Calculated properties

Calculations on monoclinic ZrTaMoSi6 [P2] with r2SCAN yield a ΔE_f of -0.44 eV atom⁻¹.
Calculations on rhombohedral ScBiAl2O6 [R3] with PBEsol yield a ΔE_f of -2.71 eV atom⁻¹.
With PET-OMat-S (machine-learned potential), we obtain for orthorhombic Pb2ZrTiS6 [Amm2] a ΔE_f of -0.94 eV atom⁻¹.
With PBE, we obtain for tetragonal MgMnS2 [P-4m2] a ΔE_f of -1.03 eV atom⁻¹.